[r²SCAN] ScTiSi (space group P4/nmm), (001) face, 21.5 Å film: work function = 3.13 eV
[r²SCAN] RhCo2Ni (space group P4mm), (110) face, 3.6 Å film: work function = 4.65 eV
[rVV10] CoTeBr (space group Pmmn): bulk modulus = 36 GPa
[r²SCAN] Hf3Co2NiSi3 (space group P3m1), (11-20) face, 7.9 Å film: work function = 3.94 eV
[r²SCAN] La2Cu3Al (space group P6_3/mmc), neutral vacant Cu site, 36-atom cell, from the pure elements: formation energy = 0.99 eV
[MACE-MPA-0 (machine-learned potential)] CaSiN2 (space group I-42d), Ge on the Si site, 1 in 16: substitution energy = 2.33 eV
[mBEEF] Hf9TiIn2 (space group P4/mmm), neutral H interstitial, 24-atom cell: density of states within about 0.4 eV of the Fermi level = 0.978 states/eV per atom
[GGA-PBEsol] Cd4HgS3Se2 (space group Imm2), (010) surface, 10.5 Å film: electron affinity = 4.68 eV
[r2SCAN+D3(BJ)] Mg4ZrZn5 (space group P4/mmm), (110) face, 9.1 Å film: work function = 3.83 eV
[HSE] PtPd6Ag (space group Fm-3m), Fe on the Pd site, 1 in 24 (remark: doubtful): net spin moment of the cell = 14.34 μB
[GGA-PBEsol] TiFe2Zn20 (space group Fd-3m): highest zone-centre vibration of the computed cell = 355.4 cm⁻¹, Poisson's ratio (Hill average) = 0.267, longitudinal speed of sound in a polycrystal = 5.091 km/s, transverse speed of sound in a polycrystal = 2.870 km/s, elastic Debye temperature = 397.6 K
[GGA-PBEsol] InSn3 (space group I4/mmm): density of states within about 0.4 eV of the Fermi level = 0.518 states/eV per atom
[HSE] LaZrSbO6 (space group P312), (11-20) face, 5.4 Å film: surface energy = 1.10 J/m²
[GGA-PBEsol] CoAlCl6, neutral vacant Cl site in a sheet, 32-atom cell (remark: doubtful): electron affinity = 5.49 eV
[r²SCAN] V11Pt (space group Immm), (001) face, 6.2 Å film: work function = 4.78 eV
[GGA-PBEsol] Au5Zn2Al2 (space group C2/m), (001) face, 10.4 Å film: work function = 4.58 eV